Computed values

MoH2Cp2 adsorbed on Mo(110) precovered with 11.4 O per nm² (periodic surface cell of 1.75 square nanometres) was studied in optB88-vdW//rev-vdW-DF2 (remark: the same calculation in rev-vdW-DF2 missed its lab check on clean surfaces; an adsorbed state may be short-lived; it may split as it lands; the layer has a lower arrangement that the search missed; it binds differently on the clean surface), where its change in adsorption energy relative to the clean surface (positive = weaker binding) equals 1.01 eV.

Within RPBE//rev-vdW-DF2, atomic H adsorbed on Al-terminated θ-CuAl2(001) precovered with 2.7 (Cp) per nm² (1.83 nm² cell) (remark: the same calculation in rev-vdW-DF2 missed its lab check on clean surfaces; the clean surface's cell may differ in width) is found to have a change in adsorption energy relative to the clean surface (positive = weaker binding) of 0.16 eV.